When Pa2OF8 (C2/m, #12) is calculated with r²SCAN, the effective electron mass in the b direction is 6.8 m_0, the electron effective mass in a direction tilted 17 degrees from the c axis is 13 m_0 and the mn* at 17° to the bc-plane normal is 38 m_0. We ran r²SCAN on VPd4Au3 (I4/mmm) and found that its D(EF) with spin-orbit interaction is 0.46 per eV per atom.